Computed values

crystal; symmetry; system; method; remark; result
In3Al3P2As4; P3m1; -; r2SCAN; -; "lattice constant a 4.109 Å; lattice constant c 20.25 Å; density 4.413 g/cm³; mean distance to the nearest neighbour 2.482 Å"
Hf2VAl; P4/mmm; -; SevenNet-l3i5 (machine-learned potential); without LO-TO splitting; highest zone-center phonon 245 cm⁻¹
MoSi3C4; Pmm2; Pm order; HSE06; -; density of states within about 0.4 eV of the Fermi level 0.162 states/eV per atom
Cu5NiAl6; Cmmm; -; r2SCAN; -; "density 5.890 g/cm³; mean distance to the nearest neighbour 2.523 Å; lattice constant a 4.123 Å; lattice constant b 12.38 Å; lattice constant c 5.948 Å; mean distance from the Cu site to its 8 nearest neighbours 2.548 Å"
Ta5S8; C2/m; at 6 GPa; r²SCAN+D3(BJ); -; "longest distance from S to its first shell of neighbours 2.511 Å; change in volume -5.997 %"
Ir4CuPd3; Fmm2; -; PBEsol; -; volume 14.0 Å³ per atom
Zr2HfS2Se4; P3m1; -; r²SCAN+rVV10; -; "density 5.571 g/cm³; mean distance to the nearest neighbour 2.627 Å; lattice constant a 3.736 Å; lattice constant c 18.27 Å; mean distance from the Hf site to its 6 nearest neighbours 2.613 Å"
CuMoO4 (cupric molybdate); Cmcm; -; mBJ; -; magnetic moment 0.17 μB per atom
La2RhCuB2N2; P-4m2; -; BLYP; -; density of states within about 0.2 eV of the Fermi level 0.464 states/eV per atom
Li2BaSiO4 (barium lithium orthosilicate); I-42m; -; TASK; doubtful; hole mass (harmonic mean over directions) 1.260 m_e
Ag5Zn4; I4/mmm; -; r2SCAN; -; density of states within about 0.2 eV of the Fermi level 0.250 states/eV per atom
SnSiO4; Cmmm; -; LDA; -; elastic Debye temperature 734.5 K